Calculated properties

Within HSE06 with spin–orbit coupling, electrons in the conduction band of orthorhombic strontium metaplumbate (Pnma) is found to have a Seebeck coefficient at 600 K and a carrier concentration of 1e+18 cm⁻³ of -480 μV K⁻¹, a Seebeck coefficient at 600 K and a carrier concentration of 1e+19 cm⁻³ of -285 μV K⁻¹ and a Seebeck coefficient at 600 K and a carrier concentration of 1e+20 cm⁻³ of -115 μV K⁻¹.
Within r2SCAN with spin–orbit coupling, electrons in the conduction band of mercury cadmium telluride HgCdTe2 (Cm) (remark: The undoped crystal's own electrons and holes change the coefficient by 10 μV/K or more up to 10¹⁸ per cm³ at 600 K and up to 10¹⁸ at 900 K, and the second set's often at heavier doping and lower temperature too. Those values hang on the gap, and on giving electrons and holes the same relaxation time. r2SCAN usually makes a gap too narrow. HSE06 gives these bands a gap of 0.46 eV) is found to have a Seebeck coefficient at 600 K and a carrier concentration of 1e+18 cm⁻³ of -113 μV K⁻¹ and a Seebeck coefficient at 600 K and a carrier concentration of 1e+19 cm⁻³ of -77 μV K⁻¹.